Crystal; Symmetry; System; Method; ΔE relative to the Pm ordered structure (46% unlike pairs) [meV per atom]
Ni₂Fe₂Co₂Pd; Cm; R3m order with 25% unlike pairs; EAM (force field); 18.83